Q: What does PBEsol give for InGa4AlAs5N [P3]?
A: The InGa4AlN6–InGa4AlAs6 mixing energy (P3 endmembers as reference) is 76.64 meV atom⁻¹.